Relaxed structures from a DFT study of O on N's site at the threading edge (a-type) dislocation in GaN (P63mc)

They can include metastable forms and reference structures, such as a clean host or a free molecule. Learned potentials proposed many of the starting structures, and made any amorphous part.

The defect in the dipole's cell (Ga340N339O, charge -1), relaxed in r2SCAN:
680
Lattice="27.1075 0 -0.0001 1.6682 27.6389 -0.0003 0 0 10.3674" pbc="T T T"
Ga 19.436 0.149 0.001
Ga 22.787 0.157 0.001
Ga 16.053 0.318 0.003
Ga 26.209 0.351 0.005
Ga 2.515 0.544 0.006
Ga 12.652 0.538 0.005
Ga 5.911 0.702 0.006
Ga 9.269 0.704 0.005
Ga 17.817 2.934 0.002
Ga 21.125 2.877 0.002
Ga 24.442 2.928 0.002
Ga 0.713 3.088 0.004
Ga 14.462 3.095 0.002
Ga 4.134 3.289 0.005
Ga 11.054 3.311 0.003
Ga 7.598 3.468 0.006
Ga 19.52 5.632 0.001
Ga 22.764 5.622 0.001
Ga 26.032 5.694 0
Ga 18.042 8.442 0.002
Ga 21.161 8.383 0.003
Ga 24.29 8.406 0.004
Ga 27.399 8.517 0.005
Ga 14.959 8.577 0.002
Ga 3.33 8.721 0.005
Ga 11.949 8.783 0.001
Ga 19.646 11.2 0.002
Ga 22.709 11.169 0.003
Ga 16.616 11.333 0.001
Ga 25.763 11.251 0.004
Ga 1.668 11.442 0.003
Ga 13.623 11.529 0
Ga 24.214 13.991 0
Ga 27.219 14.168 0.002
Ga 3.082 14.437 0.002
Ga 12.219 14.505 0.001
Ga 6.112 14.607 0.002
Ga 9.181 14.628 0.002
Ga 1.534 17.152 0.001
Ga 13.773 17.24 0
Ga 4.571 17.329 0.005
Ga 7.647 17.401 0.004
Ga 10.727 17.369 0.004
Ga 2.963 20.044 0.004
Ga 6.075 20.146 0.005
Ga 12.321 20.106 0.003
Ga 9.204 20.166 0.005
Ga 28.263 22.7 -0.001
Ga 4.389 22.842 0.003
Ga 14.051 22.801 -0.001
Ga 7.616 22.909 0.004
Ga 10.835 22.896 0.003
Ga 26.284 25.249 0.005
Ga 15.895 25.414 -0.001
Ga 2.585 25.45 0.005
Ga 5.936 25.592 0.005
Ga 9.246 25.639 0.004
Ga 12.551 25.577 0.002
Ga 21.283 19.762 0.05
N 3.337 8.739 1.944
N 11.936 8.805 1.94
N 6.164 9.146 1.898
N 9.12 9.192 1.891
N 19.649 11.205 1.943
N 22.709 11.172 1.943
N 16.62 11.348 1.945
N 25.761 11.257 1.944
N 1.659 11.459 1.944
N 13.628 11.55 1.942
N 4.591 11.773 1.93
N 10.695 11.826 1.927
N 7.638 11.92 1.924
N 21.19 13.955 1.932
N 24.218 13.983 1.933
N 18.188 14.101 1.937
N 27.209 14.182 1.94
N 15.207 14.31 1.941
N 3.065 14.458 1.94
N 12.231 14.526 1.938
N 6.103 14.623 1.938
N 9.184 14.643 1.937
N 22.708 16.682 1.906
N 19.736 16.832 1.922
N 25.678 16.882 1.93
N 16.772 17.07 1.936
N 1.529 17.171 1.941
N 4.565 17.343 1.944
N 13.777 17.259 1.941
N 7.646 17.411 1.945
N 10.73 17.382 1.944
N 24.126 19.525 1.892
N 18.406 19.812 1.915
N 27.028 19.876 1.936
N 15.393 19.988 1.939
N 2.97 20.054 1.946
N 12.318 20.114 1.947
N 6.076 20.15 1.95
O 20.345 22.536 1.887
N 24.989 22.466 1.949
N 19.44 0.136 1.974
N 22.785 0.13 1.973
N 16.043 0.31 1.969
N 26.208 0.314 1.969
N 2.514 0.51 1.969
N 12.649 0.512 1.969
N 5.909 0.681 1.974
N 9.265 0.685 1.974
N 17.818 2.917 1.968
N 21.126 2.862 1.967
N 24.44 2.903 1.968
N 0.713 3.055 1.968
N 14.457 3.075 1.968
N 4.134 3.255 1.973
N 11.051 3.28 1.973
N 7.596 3.459 1.987
N 19.519 5.624 1.962
N 22.765 5.612 1.962
N 16.258 5.715 1.964
N 26.036 5.679 1.964
N 2.258 5.837 1.968
N 12.945 5.884 1.967
N 5.679 6.109 1.98
N 9.53 6.161 1.978
N 18.039 8.448 1.952
N 21.161 8.384 1.953
N 24.293 8.407 1.953
N 27.405 8.523 1.952
N 14.951 8.592 1.951
N 21.324 19.618 1.967
N 9.203 20.17 1.95
N 17.272 22.633 1.954
N 28.258 22.69 1.954
N 4.387 22.831 1.957
N 14.049 22.797 1.955
N 7.615 22.902 1.958
N 10.834 22.89 1.957
N 22.759 24.943 1.982
N 19.275 25.191 1.968
N 26.283 25.209 1.97
N 2.586 25.419 1.965
N 15.885 25.394 1.963
N 5.935 25.571 1.965
N 9.243 25.623 1.966
N 12.547 25.56 1.965
Ga 22.655 18.486 2.54
Ga 19.834 18.686 2.539
Ga 18.823 21.593 2.545
Ga 19.463 1.993 2.595
Ga 22.783 1.991 2.595
Ga 16.103 2.147 2.596
Ga 26.161 2.149 2.598
Ga 2.462 2.343 2.601
Ga 12.714 2.349 2.6
Ga 5.894 2.534 2.604
Ga 9.296 2.541 2.603
Ga 21.137 4.708 2.596
Ga 24.412 4.749 2.596
Ga 17.868 4.763 2.595
Ga 0.628 4.888 2.598
Ga 14.56 4.911 2.596
Ga 4.022 5.085 2.604
Ga 11.176 5.116 2.601
Ga 7.587 5.319 2.641
Ga 19.58 7.468 2.597
Ga 22.734 7.455 2.597
Ga 25.887 7.519 2.598
Ga 16.445 7.556 2.597
Ga 1.903 7.659 2.6
Ga 13.351 7.707 2.598
Ga 4.934 7.87 2.602
Ga 10.348 7.915 2.598
Ga 21.17 10.223 2.595
Ga 24.258 10.245 2.596
Ga 18.094 10.289 2.596
Ga 15.059 10.437 2.595
Ga 27.324 10.362 2.598
Ga 3.229 10.576 2.596
Ga 12.066 10.644 2.592
Ga 6.149 10.94 2.595
Ga 9.147 10.975 2.592
Ga 19.653 13.039 2.59
Ga 22.709 13.002 2.59
Ga 25.762 13.087 2.593
Ga 16.641 13.191 2.59
Ga 1.66 13.297 2.594
Ga 13.655 13.395 2.591
Ga 4.624 13.585 2.596
Ga 10.681 13.635 2.595
Ga 7.649 13.717 2.595
Ga 21.185 15.776 2.578
Ga 24.23 15.8 2.583
Ga 18.198 15.942 2.579
Ga 27.23 16.012 2.592
Ga 15.223 16.156 2.588
Ga 3.09 16.286 2.595
Ga 6.121 16.44 2.597
Ga 12.226 16.353 2.594
Ga 9.183 16.46 2.596
Ga 25.661 18.691 2.59
Ga 16.858 18.913 2.581
Ga 1.494 19.005 2.593
Ga 13.828 19.094 2.59
Ga 4.546 19.17 2.596
Ga 7.645 19.238 2.596
Ga 10.75 19.21 2.595
Ga 26.727 21.683 2.589
Ga 15.618 21.811 2.578
Ga 2.81 21.876 2.592
Ga 12.42 21.944 2.59
Ga 6.019 21.979 2.593
Ga 9.223 22.001 2.593
Ga 20.914 24.205 2.565
Ga 24.612 24.261 2.599
Ga 17.519 24.444 2.581
Ga 28.048 24.504 2.593
Ga 14.177 24.625 2.589
Ga 4.296 24.66 2.593
Ga 7.601 24.736 2.594
Ga 10.882 24.724 2.593
Ga 22.771 26.847 2.591
Ga 19.364 27.019 2.587
Ga 26.206 27.042 2.596
Ga 2.518 27.247 2.597
Ga 15.969 27.222 2.594
Ga 5.911 27.41 2.597
Ga 12.593 27.4 2.596
Ga 9.256 27.467 2.597
Ga 7.655 8.437 2.723
Ga 23.769 21.181 2.684
N 16.453 7.549 4.542
N 19.583 7.465 4.545
N 22.734 7.453 4.545
N 25.883 7.518 4.544
N 1.888 7.652 4.539
N 13.372 7.692 4.537
N 4.905 7.847 4.53
N 10.386 7.886 4.526
N 7.662 8.145 4.517
N 21.17 10.208 4.538
N 24.264 10.231 4.539
N 18.089 10.27 4.538
N 27.334 10.344 4.538
N 15.051 10.413 4.537
N 3.242 10.557 4.535
N 12.058 10.623 4.532
N 6.167 10.895 4.513
N 9.135 10.934 4.508
N 19.643 13.011 4.529
N 22.716 12.978 4.529
N 25.782 13.063 4.531
N 16.621 13.16 4.532
N 1.681 13.276 4.534
N 13.637 13.369 4.534
N 4.644 13.56 4.528
N 10.666 13.61 4.526
N 7.652 13.695 4.523
N 21.182 15.736 4.515
N 24.259 15.765 4.516
N 18.165 15.894 4.518
N 27.247 15.995 4.53
N 15.204 16.128 4.531
N 3.107 16.265 4.534
N 12.211 16.332 4.533
N 6.128 16.424 4.534
N 9.178 16.445 4.533
N 22.729 18.41 4.466
N 19.745 18.587 4.478
N 25.648 18.693 4.518
N 16.846 18.89 4.525
N 1.494 18.989 4.536
N 13.82 19.077 4.536
N 4.548 19.16 4.54
N 7.645 19.23 4.541
N 10.745 19.2 4.54
N 23.562 21.305 4.521
N 18.869 21.596 4.506
N 26.698 21.693 4.545
N 15.63 21.808 4.54
N 2.805 21.881 4.549
N 12.424 21.944 4.547
N 6.018 21.984 4.549
N 9.223 22.004 4.549
N 20.966 24.212 4.531
N 19.462 2.019 4.561
N 22.789 2.019 4.561
N 16.103 2.176 4.559
N 26.165 2.184 4.559
N 2.464 2.378 4.563
N 12.713 2.379 4.564
N 5.896 2.558 4.573
N 9.295 2.563 4.573
N 21.139 4.722 4.555
N 17.87 4.778 4.555
N 24.413 4.767 4.555
N 0.625 4.913 4.556
N 14.566 4.929 4.556
N 4.019 5.114 4.566
N 11.181 5.14 4.565
N 7.592 5.329 4.598
N 24.613 24.31 4.564
N 17.529 24.47 4.553
N 28.045 24.53 4.557
N 14.179 24.642 4.554
N 4.295 24.68 4.556
N 10.881 24.738 4.555
N 7.601 24.751 4.556
N 22.777 26.88 4.568
N 19.371 27.052 4.558
N 26.212 27.084 4.561
N 2.52 27.282 4.56
N 15.969 27.254 4.56
N 5.913 27.437 4.562
N 12.591 27.424 4.562
N 9.256 27.488 4.563
Ga 19.439 0.163 5.189
Ga 22.791 0.164 5.187
Ga 16.043 0.338 5.192
Ga 26.208 0.349 5.189
Ga 2.514 0.542 5.19
Ga 12.652 0.537 5.189
Ga 5.91 0.701 5.19
Ga 9.269 0.702 5.189
Ga 17.817 2.939 5.187
Ga 21.126 2.881 5.186
Ga 24.443 2.93 5.186
Ga 0.713 3.087 5.188
Ga 14.459 3.1 5.187
Ga 4.134 3.288 5.189
Ga 11.054 3.31 5.187
Ga 7.598 3.468 5.189
Ga 19.52 5.633 5.185
Ga 22.764 5.622 5.185
Ga 16.264 5.724 5.182
Ga 26.032 5.693 5.184
Ga 2.252 5.852 5.181
Ga 12.954 5.894 5.178
Ga 5.681 6.134 5.177
Ga 9.528 6.191 5.174
Ga 18.041 8.441 5.186
Ga 21.161 8.38 5.187
Ga 24.291 8.404 5.187
Ga 27.401 8.514 5.188
Ga 14.958 8.577 5.186
Ga 3.331 8.721 5.188
Ga 11.948 8.784 5.184
Ga 6.2 9.092 5.168
Ga 9.096 9.137 5.164
Ga 19.645 11.193 5.186
Ga 22.71 11.162 5.187
Ga 25.768 11.244 5.188
Ga 16.613 11.329 5.185
Ga 1.669 11.442 5.186
Ga 13.623 11.529 5.183
Ga 4.613 11.746 5.182
Ga 10.68 11.799 5.181
Ga 7.642 11.897 5.18
Ga 21.186 13.938 5.183
Ga 24.227 13.966 5.187
Ga 18.175 14.076 5.183
Ga 27.221 14.169 5.185
Ga 15.197 14.289 5.182
Ga 3.083 14.438 5.186
Ga 12.219 14.506 5.185
Ga 6.113 14.608 5.186
Ga 9.181 14.628 5.185
Ga 22.717 16.65 5.188
Ga 19.715 16.778 5.183
Ga 25.675 16.88 5.179
Ga 16.769 17.048 5.178
Ga 1.537 17.153 5.186
Ga 13.772 17.241 5.185
Ga 4.571 17.33 5.188
Ga 7.648 17.401 5.188
Ga 10.728 17.369 5.188
Ga 24.058 19.572 5.158
Ga 18.438 19.772 5.186
Ga 27.002 19.863 5.184
Ga 2.96 20.044 5.189
Ga 15.409 19.971 5.185
Ga 6.074 20.146 5.189
Ga 12.326 20.105 5.188
Ga 9.205 20.166 5.189
Ga 24.931 22.462 5.157
Ga 17.296 22.631 5.182
Ga 28.236 22.694 5.179
Ga 4.381 22.84 5.186
Ga 14.069 22.798 5.184
Ga 7.616 22.909 5.188
Ga 10.842 22.894 5.187
Ga 22.786 24.995 5.197
Ga 19.272 25.224 5.205
Ga 26.28 25.244 5.19
Ga 2.581 25.446 5.188
Ga 15.893 25.412 5.189
Ga 5.935 25.591 5.188
Ga 9.247 25.638 5.188
Ga 12.553 25.574 5.187
Ga 21.288 19.244 5.287
Ga 20.382 22.533 5.299
N 19.519 5.625 7.146
N 22.765 5.613 7.146
N 16.258 5.716 7.148
N 26.036 5.68 7.148
N 18.039 8.448 7.136
N 21.162 8.385 7.136
N 24.293 8.408 7.137
N 27.405 8.524 7.136
N 14.95 8.592 7.134
N 3.337 8.739 7.128
N 11.936 8.805 7.124
N 6.164 9.147 7.081
N 9.12 9.192 7.075
N 19.65 11.206 7.127
N 22.709 11.174 7.127
N 16.62 11.347 7.129
N 25.76 11.258 7.129
N 1.658 11.46 7.127
N 13.628 11.55 7.126
N 4.59 11.773 7.114
N 10.695 11.826 7.111
N 7.637 11.921 7.107
N 21.19 13.958 7.115
N 24.217 13.987 7.119
N 18.187 14.099 7.121
N 27.207 14.184 7.123
N 15.206 14.309 7.124
N 3.064 14.459 7.123
N 12.23 14.526 7.122
N 6.102 14.623 7.121
N 9.184 14.643 7.121
N 22.708 16.699 7.107
N 19.728 16.829 7.11
N 25.673 16.886 7.11
N 16.77 17.066 7.117
N 1.527 17.172 7.126
N 4.564 17.343 7.128
N 13.776 17.259 7.125
N 7.645 17.411 7.128
N 10.729 17.382 7.128
N 21.291 19.548 7.071
N 24.109 19.539 7.069
N 18.398 19.81 7.105
N 27.023 19.879 7.123
N 15.389 19.989 7.123
N 2.969 20.054 7.13
N 12.316 20.114 7.131
N 6.075 20.15 7.133
N 9.202 20.17 7.133
N 20.449 22.458 7.118
N 25.013 22.486 7.106
N 17.27 22.627 7.122
N 28.265 22.693 7.132
N 4.389 22.832 7.139
N 14.049 22.796 7.135
N 7.615 22.902 7.141
N 10.833 22.89 7.14
N 2.588 25.421 7.148
N 15.884 25.393 7.147
N 5.936 25.572 7.149
N 9.244 25.623 7.15
N 12.547 25.56 7.148
N 19.442 0.14 7.157
N 22.789 0.137 7.157
N 16.042 0.314 7.155
N 26.21 0.317 7.152
N 2.514 0.511 7.153
N 12.649 0.512 7.153
N 5.909 0.681 7.158
N 9.265 0.685 7.158
N 17.818 2.919 7.152
N 21.126 2.864 7.151
N 24.442 2.906 7.152
N 0.714 3.057 7.152
N 14.457 3.077 7.152
N 4.134 3.255 7.157
N 11.051 3.28 7.157
N 7.596 3.459 7.17
N 2.259 5.838 7.152
N 12.944 5.885 7.151
N 5.679 6.109 7.164
N 9.53 6.161 7.162
N 22.782 24.958 7.17
N 19.277 25.2 7.163
N 26.291 25.216 7.153
Ga 19.463 1.994 7.78
Ga 22.784 1.993 7.78
Ga 16.103 2.148 7.782
Ga 26.162 2.151 7.782
Ga 2.462 2.344 7.785
Ga 12.714 2.349 7.784
Ga 5.894 2.534 7.788
Ga 9.296 2.541 7.787
Ga 21.137 4.709 7.78
Ga 17.868 4.764 7.78
Ga 24.412 4.75 7.78
Ga 0.629 4.889 7.782
Ga 14.56 4.912 7.78
Ga 4.022 5.086 7.788
Ga 11.176 5.116 7.785
Ga 7.587 5.319 7.825
Ga 19.58 7.469 7.781
Ga 22.734 7.456 7.781
Ga 25.887 7.52 7.782
Ga 16.445 7.557 7.781
Ga 1.903 7.66 7.784
Ga 13.351 7.707 7.782
Ga 4.934 7.87 7.785
Ga 10.348 7.915 7.781
Ga 21.17 10.224 7.78
Ga 24.257 10.246 7.781
Ga 18.095 10.29 7.78
Ga 15.059 10.436 7.779
Ga 27.323 10.363 7.782
Ga 3.228 10.577 7.779
Ga 12.065 10.644 7.776
Ga 6.149 10.94 7.778
Ga 9.147 10.975 7.776
Ga 19.654 13.04 7.776
Ga 22.708 13.003 7.777
Ga 25.761 13.09 7.779
Ga 16.64 13.19 7.777
Ga 1.658 13.299 7.778
Ga 13.654 13.394 7.775
Ga 4.623 13.586 7.78
Ga 10.681 13.635 7.779
Ga 7.649 13.717 7.779
Ga 21.183 15.78 7.771
Ga 24.229 15.806 7.779
Ga 18.193 15.939 7.776
Ga 27.226 16.015 7.775
Ga 15.221 16.154 7.773
Ga 3.089 16.286 7.779
Ga 6.12 16.44 7.781
Ga 12.225 16.352 7.778
Ga 9.182 16.46 7.78
Ga 22.659 18.511 7.785
Ga 19.801 18.683 7.786
Ga 25.652 18.696 7.771
Ga 16.849 18.911 7.768
Ga 1.491 19.006 7.779
Ga 13.825 19.094 7.776
Ga 4.545 19.17 7.78
Ga 7.644 19.237 7.78
Ga 10.749 19.21 7.779
Ga 18.849 21.602 7.77
Ga 26.74 21.692 7.774
Ga 15.621 21.812 7.768
Ga 2.814 21.878 7.774
Ga 12.42 21.944 7.773
Ga 6.02 21.98 7.776
Ga 9.223 22.001 7.776
Ga 20.943 24.142 7.812
Ga 24.621 24.271 7.784
Ga 17.525 24.438 7.769
Ga 28.052 24.506 7.777
Ga 14.177 24.624 7.774
Ga 4.298 24.66 7.777
Ga 7.601 24.736 7.778
Ga 10.882 24.724 7.777
Ga 22.773 26.848 7.779
Ga 19.368 27.017 7.787
Ga 26.209 27.047 7.779
Ga 2.519 27.248 7.78
Ga 15.97 27.222 7.779
Ga 5.911 27.41 7.781
Ga 12.593 27.4 7.779
Ga 9.256 27.467 7.781
Ga 7.655 8.437 7.907
Ga 23.831 21.209 7.87
N 19.461 2.011 9.746
N 22.788 2.016 9.746
N 16.106 2.166 9.745
N 26.165 2.186 9.743
N 2.464 2.38 9.747
N 12.713 2.38 9.747
N 21.138 4.72 9.739
N 17.871 4.776 9.739
N 24.412 4.767 9.739
N 0.625 4.914 9.74
N 14.568 4.927 9.74
N 4.019 5.115 9.75
N 11.181 5.14 9.748
N 16.454 7.549 9.726
N 19.583 7.465 9.729
N 22.734 7.454 9.729
N 25.882 7.519 9.728
N 1.887 7.653 9.723
N 13.373 7.692 9.721
N 4.905 7.847 9.714
N 10.387 7.886 9.709
N 7.662 8.145 9.701
N 21.17 10.21 9.722
N 24.262 10.234 9.723
N 18.091 10.273 9.722
N 27.33 10.348 9.722
N 15.054 10.415 9.721
N 3.241 10.557 9.718
N 12.058 10.622 9.716
N 6.167 10.895 9.696
N 9.136 10.934 9.692
N 19.647 13.018 9.714
N 22.712 12.986 9.714
N 25.772 13.075 9.717
N 16.628 13.165 9.717
N 1.679 13.275 9.718
N 13.638 13.367 9.717
N 4.643 13.559 9.712
N 10.667 13.609 9.71
N 7.651 13.695 9.707
N 21.179 15.754 9.698
N 24.23 15.8 9.707
N 18.184 15.913 9.711
N 27.245 15.992 9.713
N 15.204 16.125 9.716
N 3.106 16.264 9.718
N 12.211 16.331 9.717
N 6.128 16.423 9.717
N 9.178 16.444 9.717
N 22.643 18.52 9.694
N 19.788 18.644 9.703
N 25.658 18.681 9.697
N 16.824 18.878 9.708
N 1.499 18.987 9.72
N 13.811 19.076 9.721
N 4.55 19.159 9.724
N 7.644 19.229 9.725
N 10.742 19.199 9.724
N 23.725 21.299 9.687
N 18.731 21.607 9.711
N 26.747 21.7 9.731
N 15.589 21.814 9.727
N 2.821 21.881 9.731
N 12.409 21.945 9.73
N 6.022 21.984 9.732
N 9.219 22.004 9.732
N 17.519 24.476 9.738
N 28.053 24.535 9.742
N 14.173 24.647 9.738
N 4.298 24.682 9.74
N 10.879 24.74 9.739
N 7.601 24.752 9.74
N 26.215 27.088 9.744
N 2.522 27.285 9.743
N 15.967 27.257 9.743
N 5.914 27.438 9.746
N 12.589 27.427 9.746
N 9.256 27.489 9.747
N 5.896 2.559 9.757
N 9.294 2.564 9.757
N 7.592 5.329 9.782
N 20.98 24.13 9.78
N 24.628 24.313 9.752
N 22.777 26.869 9.755
N 19.378 27.018 9.753
Ga 9.097 9.137 10.348
Ga 24.075 19.565 10.343
Ga 18.416 19.789 10.339
Ga 20.639 22.133 10.303
Ga 16.265 5.723 10.366
Ga 2.251 5.853 10.365
Ga 12.955 5.893 10.361
Ga 5.681 6.134 10.361
Ga 9.529 6.191 10.358
Ga 6.2 9.092 10.352
Ga 4.613 11.746 10.366
Ga 10.68 11.798 10.364
Ga 7.641 11.897 10.364
Ga 21.186 13.959 10.366
Ga 18.184 14.093 10.365
Ga 15.198 14.288 10.366
Ga 22.679 16.74 10.354
Ga 19.743 16.852 10.357
Ga 25.672 16.877 10.365
Ga 16.772 17.047 10.361
Ga 27.006 19.863 10.363
Ga 15.401 19.975 10.364
Ga 24.996 22.476 10.356
Ga 17.274 22.636 10.358
Ga 22.764 24.964 10.366
Ga 19.311 25.139 10.366
